(101) surface of α-cristobalite SiO<sub>2</sub> with 4.9 Q³ silanols/nm², band of the C-H stretch of CH bonded to two C and Ir (4 modes per cell) at the reacting site after the step O-H* + Ir(MeCp)(chd) → O-Ir(chd)* + MeCpH (chd = 1,3-cyclohexadiene), 1.6 nm² cell; r²SCAN+rVV10 (remark: the product may have lower forms); mean internuclear distance r of the bonds taking part in the stretch 1.086 Å; Cartesian interatomic force constant along the bond 32.1 eV/Å²